Simulation summary

* AlHg2AgTe4 (space group I-42m), F-on-Te substitution (F_Te), in the growth that favours it most: r2SCAN+rVV10 with HSE06 band edges formation energy with the Fermi level at midgap 1.60 eV
* MgZn3O4 (space group Pmn21), interstitial Mg, in the growth that favours it most: r2SCAN with HSE06 band edges (remark: further charges may be stable) formation energy with the Fermi level at midgap 1.12 eV
* hexagonal perovskite MgBa3Sb2O9, electron trapped by its own lattice distortion: r²SCAN trapping energy 0.42 eV, level depth from the CBM (E_CBM − E) 2.11 eV, distortion energy E_dist 1.69 eV
* Hf7ZrO16 (space group P-1), (11-3) surface, ending in 4 O over 4 O and 4 O: r²SCAN surface energy σ 1.2 J/m²
* β-Si3N4, Ti-on-Si substitution (Ti_Si): HSE06 (remark: further charges may be stable) zero-phonon line energy E_ZPL for capture of a hole by the defect with charge -1 3.58 eV, Franck-Condon shift dFC for capture of a hole by a center of charge -1 0.74 eV, average vibrational quantum for hole capture by a center of charge -1 108 meV, lower limit on the Huang–Rhys factor for hole capture by a center of charge -1 6.9, classical NMP hole-capture barrier (initial charge state -1) 2.71 eV, Eem (radiative h⁺ capture, initial charge -1) 2.84 eV
* Cu2SiS3 (space group Cmc21), neutral Cu vacancy (V_Cu), Cu-rich: r²SCAN unrelaxed E_form 0.56 eV
* Pd3Co (space group P4/mmm), (100) surface plane, terminated by a half-occupied layer of CoPd over 2 Pd: r²SCAN Co magnetic moment (topmost sites, within atomic spheres) 2.25 μB, Pd magnetic moment (topmost sites, within atomic spheres) 0.18 μB
* InPtSc (space group P-62m), (10-10) surface plane, terminated by a half-occupied layer of InPtSc over In: r²SCAN surface energy σ 1.4 J/m²
* Al3DyCl12 (space group P3112), Zr-on-Dy substitution (Zr_Dy): HSE06 (remark: 4f levels left out) (+/0) charge transition level above the VBM 2.48 eV, (+/0) charge transition level below the CBM 3.22 eV, (0/-) charge transition level above the VBM 4.90 eV, (0/-) charge transition level below the CBM 0.80 eV
* Rh2DyGe2 (space group I4/mmm), (001) surface plane, terminated by Ge over 2 Rh: r²SCAN work function φ 4.6 eV
* tetragonal LaVO4 (space group I41/amd), interstitial H: DD-RSH-CAM (+/0) charge transition level above the VBM 3.27 eV, (+/0) charge transition level below the CBM 2.99 eV
* monoclinic ZrO2 (space group P21/c), Sc-on-Zr substitution adjacent to a Si-on-Zr substitution (Sc_Zr–Si_Zr): r²SCAN binding energy Eb ((Sc_Zr–Si_Zr)[0] from Sc_Zr[-] + Si_Zr[+], > 0 is attractive) 0.47 eV, binding energy Eb ((Sc_Zr–Si_Zr)[-] from Sc_Zr[-] + Si_Zr[0], > 0 is attractive) 0.23 eV
* ReO3-type UO3, Li at an interstitial site (Li_i): r2SCAN with HSE06 band edges (remark: The perfect crystal gains by a distortion that a defect or a carrier set off in another calculation, so it is probably unstable at 0 K, and these numbers are for the undistorted form) zero-phonon line energy E_ZPL for capture of a hole by the defect with charge 0 2.45 eV, Franck-Condon shift dFC for capture of a hole by a center of charge 0 0.43 eV, average vibrational quantum for hole capture by a center of charge 0 96 meV, lower limit on the Huang–Rhys factor for hole capture by a center of charge 0 4.5, classical NMP hole-capture barrier (initial charge state 0) 2.40 eV, Eem (radiative h⁺ capture, initial charge 0) 2.03 eV
* Sr2P2S6 (space group P21/c), (011) surface plane, terminated by SrS over 2 S, from the bulk band edges: HSE06 E_vac − E_CBM 1.9 eV
* GaSe2 (space group P1), self-trapped hole: r2SCAN+rVV10 (remark: no self-trapped carrier was found) trapping energy 0.00 eV
* monoclinic NbAlO4 (space group C2/m), F-on-O substitution (F_O), site 4i at 0.14 0 0.03: r2SCAN with HSE06 band edges PL band width W(300 K) for hole capture by the 0 state 0.61 eV
* Ta6CN2 (space group P-31m), (0001) surface plane, terminated by a half-occupied layer of N over 3 Ta: r²SCAN surface energy σ 2.9 J/m²
* Ruddlesden-Popper TiSr2O4, neutral O vacancy (V_O), site 4e at 0 0 0.16, O-rich: r²SCAN unrelaxed E_form 6.69 eV, change in total magnetic moment 0.0 μB
* Ba3MgIr2O9 (space group P63/mmc): r²SCAN mean atomic volume 14 Å³/atom
* GaAl3Sb4 (space group P-43m), interstitial Sb: r2SCAN+rVV10 with HSE06 band edges (+/0) charge transition level above the VBM 0.70 eV, (+/0) charge transition level below the CBM 0.42 eV, (0/-) charge transition level above the VBM 0.73 eV, (0/-) charge transition level below the CBM 0.40 eV
* V2Ti3O9 (space group C2/c), (11-4) surface plane, terminated by 2 O (out of Ti2O9) over Ti2O7 (out of Ti2O9) and Ti2V4, from the bulk band edges: r2SCAN+U valence band maximum below the vacuum level 5.6 eV
* CuYBaTe3 (space group Cmcm), Cu-on-Y antisite defect (Cu_Y): r2SCAN+rVV10 with HSE06 band edges (remark: further charges may be stable) number of unpaired spins in charge state -1 1, number of unpaired spins in charge state -2 0.00
* Mn2RuSn (space group I-4m2), (112) surface, ending in Mn2RuSn over Mn2RuSn: r²SCAN half the trace of the surface stress tensor (tensile positive) 2.2 N/m
* BaCu2S2 (space group Pnma), (210) surface, ending in S over S and Ba, from the bulk band edges: HSE06 valence band maximum below the vacuum level 4.7 eV